| crystal | case | functional | remark | result |
|---|---|---|---|---|
| an isolated pair of neutral Ge and Cs atoms | lowest electronic state found, head-on collision, by centre-of-mass energy | scalar-relativistic Hartree-Fock | not checked against measurements | minimum approach distance at an energy of 1000 eV 0.668 Å; minimum approach distance at an energy of 3000 eV 0.4711 Å |
| isolated Ca⁰–I⁰ atom pair | lowest-energy state found, zero impact parameter, as a function of c.m. collision energy | scalar-relativistic PBE0 | not checked against measurements | minimum approach distance at an energy of 1000 eV 0.608 Å; minimum approach distance at an energy of 3000 eV 0.4167 Å |
| isolated Ni⁰–Pb⁰ atom pair | lowest-energy state found, zero impact parameter, as a function of c.m. collision energy | scalar-relativistic CCSD(T) | not checked against measurements; lacks spin-orbit coupling, which matters here | minimum approach distance at an energy of 1 eV 1.868 Å; minimum approach distance at an energy of 3 eV 1.784 Å; minimum approach distance at an energy of 10 eV 1.617 Å; minimum approach distance at an energy of 300 eV 0.903 Å |
| isolated Nb⁰–Ta⁰ atom pair | lowest-energy state found, zero impact parameter, as a function of c.m. collision energy | scalar-relativistic r²SCAN | not checked against measurements | minimum approach distance at an energy of 300 eV 0.932 Å; minimum approach distance at an energy of 1000 eV 0.702 Å; minimum approach distance at an energy of 3000 eV 0.519 Å |
| isolated Ru⁰–Sn⁰ atom pair | lowest-energy state found, zero impact parameter, as a function of c.m. collision energy | scalar-relativistic LDA | not checked against measurements | minimum approach distance at an energy of 1 eV 1.849 Å; minimum approach distance at an energy of 3 eV 1.790 Å; minimum approach distance at an energy of 10 eV 1.655 Å; minimum approach distance at an energy of 30 eV 1.460 Å; minimum approach distance at an energy of 100 eV 1.200 Å; minimum approach distance at an energy of 300 eV 0.948 Å |
| isolated Xe⁰–Ir⁰ atom pair | lowest-energy state found, zero impact parameter, as a function of c.m. collision energy | scalar-relativistic Hartree-Fock | not checked against measurements | minimum approach distance at an energy of 300 eV 1.032 Å; minimum approach distance at an energy of 1000 eV 0.770 Å; minimum approach distance at an energy of 3000 eV 0.566 Å |
| an isolated pair of neutral Al and Sb atoms | lowest electronic state found, head-on collision, by centre-of-mass energy | scalar-relativistic r²SCAN | not checked against measurements; the basis may hold a barely bound electron too tightly | minimum approach distance at an energy of 3000 eV 0.3647 Å |
| an isolated pair of neutral Fe and Br atoms | lowest electronic state found, head-on collision, by centre-of-mass energy | scalar-relativistic CCSD(T) | not checked against measurements | minimum approach distance at an energy of 10 eV 1.479 Å; minimum approach distance at an energy of 30 eV 1.270 Å; minimum approach distance at an energy of 100 eV 1.014 Å; minimum approach distance at an energy of 300 eV 0.794 Å; minimum approach distance at an energy of 1000 eV 0.566 Å |
| an isolated pair of neutral He and Ne atoms | lowest electronic state found, head-on collision, by centre-of-mass energy | scalar-relativistic LDA | the same calculation in r2SCAN missed its lab check on noble gases' repulsion below 80 eV | minimum approach distance at an energy of 1000 eV 0.1389 Å; minimum approach distance at an energy of 3000 eV 0.0653 Å |
| an isolated pair of neutral F and Ar atoms | lowest electronic state found, head-on collision, by centre-of-mass energy | scalar-relativistic Hartree-Fock | not checked against measurements | minimum approach distance at an energy of 1 eV 2.029 Å; minimum approach distance at an energy of 3 eV 1.709 Å; minimum approach distance at an energy of 10 eV 1.321 Å; minimum approach distance at an energy of 30 eV 1.013 Å; minimum approach distance at an energy of 100 eV 0.767 Å; minimum approach distance at an energy of 300 eV 0.572 Å |
| an isolated pair of neutral Li and Co atoms | lowest electronic state found, head-on collision, by centre-of-mass energy | scalar-relativistic ωB97M-V | not checked against measurements | minimum approach distance at an energy of 1 eV 1.533 Å; minimum approach distance at an energy of 3 eV 1.333 Å; minimum approach distance at an energy of 10 eV 1.055 Å; minimum approach distance at an energy of 30 eV 0.829 Å; minimum approach distance at an energy of 100 eV 0.606 Å; minimum approach distance at an energy of 300 eV 0.4159 Å |
| isolated Al⁰–Pd⁰ atom pair | lowest-energy state found, zero impact parameter, as a function of c.m. collision energy | scalar-relativistic MP2 | not checked against measurements | minimum approach distance at an energy of 1000 eV 0.521 Å; minimum approach distance at an energy of 3000 eV 0.3514 Å |